Computed values

With HSE06, we obtain for sulfur(VI) oxide(10-1) surface (P2_1/c) (terminated by 2 O, with S beneath, from the bulk band edges) an ionization potential of 10.54 eV. With r²SCAN, we obtain for a neutral Zn vacancy in BaZn2Si2O7 (Cmcm) (Zn-rich) a unrelaxed formation energy of 7.81 eV and a change of net moment of 2 μB. Calculations on S on P's site in SrP3 (C2/m) (site 8j at 0.15 0.25 0.99, in the growth that favours it most) with r²SCAN with HSE06 band edges yield a formation energy with Fermi level in mid gap of 2.00 eV. With r²SCAN, we obtain for an excess electron self-trapped as a small polaron in calcium bismuth tantalate (Cmc2_1) a trapping energy of 0.05 eV, a level below conduction band of 0.72 eV and a distortion energy of 0.67 eV.